crystal; case; functional; remark; core-level C 1s binding-energy shift (relative to C bonded to 2 H and 2 C in gaseous Si(nPr)Cl3) [eV]
(101) surface of α-cristobalite SiO2 with a single-silanol density of 4.9 nm⁻²; "C atom (in C3H7ClSi; bonded to 2 H and 2 C) of the adsorbed product of the step O-Si(nPr)Cl2* + H → O-Si(nPr)Cl* + HCl (earlier: Si(nPr)Cl3 binds at O-H and loses Cl as HCl), surface coverage 0.61 nm⁻²"; PBEsol ΔSCF on r2SCAN+rVV10 geometries; "not checked against measurements; the product may have lower forms"; -0.68